tetragonal Co-Au compound Co₄Au in I4/m, ferromagnetic by HISS → N(E) within ~0.4 eV of EF 0.304 states/eV per atom, spin polarization ratio near the Fermi energy -36.93 %, maximum local spin moment 1.950 μB
monoclinic vanadium tin platinum sulfide (VSn₂PtS₈) in P2/m, ε_[100] = -1.2%, uniaxial by OFR2 → N(E) within ~0.4 eV of EF 0.292 states/eV per atom, spin polarization ratio near the Fermi energy 55.04 %, maximum local spin moment 1.176 μB
hexagonal Cu₃GeTe₂ in P6₃/mmc, using the Ni₃GeTe₂ cell parameters by HSE06 → N(E) within ~0.4 eV of EF 0.284 states/eV per atom
rhombohedral Sr-Ir-Cu compound Sr₃Ir₇Cu₂ in R3̄m, at 2.5 gigapascals by HSE06 (remark: doubtful) → N(E) within ~0.4 eV of EF 0.544 states/eV per atom
rhombohedral Ag-In-Sn compound Ag₈In₃Sn in R3m by rev-vdW-DF2 → N(E) within ~0.4 eV of EF 0.350 states/eV per atom
tetragonal Au-In-Sn compound Au₁₂In₃Sn in P4/mmm by HSEsol → N(E) within ~0.4 eV of EF 0.276 states/eV per atom
orthorhombic Y-Ag-In compound Y₆AgIn₅ in Cmmm, ε_[001] = +1.6%, uniaxial by WC → N(E) within ~0.4 eV of EF 0.670 states/eV per atom
W2Mo2NbCrC6 in Cm, -2.4% biaxial strain in the (001) plane by LAK → N(E) within ~0.4 eV of EF 0.314 states/eV per atom
NbPt3Se6Te2 in P3m1 by LDA → N(E) within ~0.4 eV of EF 0.466 states/eV per atom
monoclinic W-Mo-Co-Ni compound W₂MoCo₂Ni₇ in C2/m, biaxial ε∥ = -4.5%, (010) plane by r²SCAN → N(E) within ~0.4 eV of EF 0.954 states/eV per atom, energy difference ΔE with respect to the unstrained lattice 52.50 meV atom⁻¹, ⟨σ∥⟩ (tension positive) -10.27 GPa
V2CrRh5 in Amm2, Amm2 order with 50% unlike pairs by PBEsol → N(E) within ~0.4 eV of EF 0.996 states/eV per atom, relative energy taking the Amm2 atomic ordering with 100% unlike-species pairs as zero 26.14 meV atom⁻¹
monoclinic Ti-Fe-Co compound Ti₇Fe₄Co₂ in C2/m by PBEsol → N(E) within ~0.4 eV of EF 1.222 states/eV per atom, spin polarization ratio near the Fermi energy -12.73 %, maximum local spin moment 1.073 μB